First-principles data

Ti3TaAl8 (Imm2)
functional: DFT-r2SCAN
density of states within about 0.4 eV of the Fermi level: 0.432 states/eV per atom

orthorhombic NbS₈W₃ (Pmm2), (010) biaxial strain, ε∥ = +3.6%, ε⊥ = 0
functional: PBE+D3(BJ)
density of states within about 0.4 eV of the Fermi level: 0.219 states/eV per atom
energy relative to the unstrained cell: 38.03 meV/atom
mean in-plane stress, positive in tension: 8.935 GPa

Fe3Co4Pd5 (Pmmm), on the lattice of Fe3Co4Ni5
functional: DFT (LDA)
density of states within about 0.4 eV of the Fermi level: 0.919 states/eV per atom
spin polarisation near the Fermi level: -32.94 %
largest spin moment on one atom: 2.756 μB

orthorhombic Mo₃S₈Sn (Imm2), (010) biaxial strain, ε∥ = +2.25%, ε⊥ = 0
functional: DFT (LDA)
density of states within about 0.4 eV of the Fermi level: 0.235 states/eV per atom

monoclinic Co₂NiRuSi₈ (Cm), external pressure of 8 GPa
functional: r2SCAN+rVV10
density of states within about 0.4 eV of the Fermi level: 0.308 states/eV per atom

hexagonal Hf₅N₆Zr (P6̄2m), +2.25% uniaxial deformation along [0001], cell otherwise fixed
functional: r2SCAN+SOC
density of states within about 0.4 eV of the Fermi level: 0.273 states/eV per atom

trigonal As₃B₂In (P3̄m1)
functional: DFT (LDA)
density of states within about 0.4 eV of the Fermi level: 0.363 states/eV per atom

TaNbWC3 (P-62m)
functional: RPBE
density of states within about 0.4 eV of the Fermi level: 0.470 states/eV per atom

monoclinic MoNb₃S₅Se₃ (Cm)
functional: DFT-r2SCAN
remark: doubtful
density of states within about 0.4 eV of the Fermi level: 0.565 states/eV per atom

cubic C₂NbV (Fd3̄m)
functional: DFT-PBEsol
density of states within about 0.4 eV of the Fermi level: 0.465 states/eV per atom

orthorhombic CoNi₃Si₈ (Cmmm), sheared by +4.5% between the [100] and [001] axes
functional: DFT-PBEsol
density of states within about 0.4 eV of the Fermi level: 0.198 states/eV per atom
energy relative to the unstrained cell: 3.974 meV/atom
shear stress: 2.114 GPa

Ti6Co3Al7 (Pmm2), at 10 GPa
functional: DFT-r2SCAN
density of states within about 0.4 eV of the Fermi level: 0.725 states/eV per atom
spin polarisation near the Fermi level: -1.94 %
largest spin moment on one atom: 1.119 μB

monoclinic CoIr₂Ni₅Si₈ (Pm)
functional: DFT-r2SCAN
density of states within about 0.4 eV of the Fermi level: 0.289 states/eV per atom

Hg4Cr2As3I3 (Pm), spins ferromagnetic
functional: DFT (LDA)
density of states within about 0.4 eV of the Fermi level: 0.237 states/eV per atom
spin polarisation near the Fermi level: 64.85 %
largest spin moment on one atom: 4.227 μB

Nb2CN (Pmmm), P4/mmm order
functional: DFT-PBEsol
density of states within about 0.4 eV of the Fermi level: 0.444 states/eV per atom
energy relative to the Pmm2 order: 10.78 meV/atom

cubic Al₁₂Nb (Im3̄)
functional: DFT-PBE
density of states within about 0.4 eV of the Fermi level: 0.467 states/eV per atom

orthorhombic Hf₃N₇Ti₄ (Immm)
functional: DFT (LDA)
density of states within about 0.4 eV of the Fermi level: 0.388 states/eV per atom

trigonal C₄Ge₂Mo₃Sn₃ (P3m1)
functional: rev-vdW-DF2
remark: doubtful: the average over energy may be far from the value at the Fermi level itself, and can even change the other way
density of states within about 0.4 eV of the Fermi level: 0.406 states/eV per atom

NbMo2ReS8 (P-6m2), -1.5% biaxial strain in the (0001) plane
functional: PBE+D3(BJ)
density of states within about 0.4 eV of the Fermi level: 0.399 states/eV per atom
spin polarisation near the Fermi level: 10.39 %
largest spin moment on one atom: 0.392 μB
energy relative to the unstrained cell: 5.954 meV/atom
mean in-plane stress, positive in tension: -3.290 GPa

TaNb2WO8 (P-1), -3% uniaxial strain along [010], other dimensions held
functional: DFT-r2SCAN
density of states within about 0.4 eV of the Fermi level: 0.386 states/eV per atom
uniaxial stress, positive in tension: -13.93 GPa

tetragonal Cu₃O₈Sn₅ (P4mm)
functional: LDA+U
density of states within about 0.4 eV of the Fermi level: 0.253 states/eV per atom

monoclinic Co₃RuSi₈ (C2/m), external pressure of 4.5 GPa
functional: DFT-PBEsol
density of states within about 0.4 eV of the Fermi level: 0.390 states/eV per atom

cubic trinickel tetrasulfide (Fd3̄m)
functional: DFT (LDA)
density of states within about 0.4 eV of the Fermi level: 0.626 states/eV per atom

trigonal MoN₃W₂ (P3m1), ε_biax = +1% in the (0001) plane
functional: r2SCAN+rVV10
density of states within about 0.4 eV of the Fermi level: 0.680 states/eV per atom

trigonal ordered VSe₁.₅Te₀.₅ (P3m1)
functional: PBE+D3(BJ)
density of states within about 0.4 eV of the Fermi level: 0.617 states/eV per atom
spin polarisation near the Fermi level: -5.53 %
largest spin moment on one atom: 0.751 μB

orthorhombic N₂NbV (Ama2)
functional: DFT (LDA)
density of states within about 0.4 eV of the Fermi level: 0.333 states/eV per atom

hcp indium metal
functional: revPBE
density of states within about 0.4 eV of the Fermi level: 0.483 states/eV per atom

tetragonal Si₃TiV₄ (I4/mcm), ε_biax = +1.2% in the (001) plane
functional: DFT (LDA)
remark: doubtful: the average over energy may be far from the value at the Fermi level itself, and can even change the other way
density of states within about 0.4 eV of the Fermi level: 0.787 states/eV per atom

hexagonal ordered LaRu₃Si₀.₅Ge₁.₅ (P6̄m2), ε_biax = -3.6% in the (0001) plane
functional: DFT-PBE
density of states within about 0.4 eV of the Fermi level: 0.924 states/eV per atom
mean in-plane stress, positive in tension: -9.172 GPa

hexagonal Fe₃GaTi₂ (P6₃/mmc), lattice parameters set to Zr₂Fe₃Ga values
functional: DFT-PBEsol
remark: doubtful
density of states within about 0.4 eV of the Fermi level: 0.823 states/eV per atom
spin polarisation near the Fermi level: -4.16 %
largest spin moment on one atom: 1.868 μB

WMoRh3Al7 (P312)
functional: DFT (LDA)
remark: doubtful
density of states within about 0.4 eV of the Fermi level: 0.649 states/eV per atom

monoclinic ordered HfMoS₁.₅Te₂.₅ (Pm)
functional: DFT (LDA)
density of states within about 0.4 eV of the Fermi level: 0.414 states/eV per atom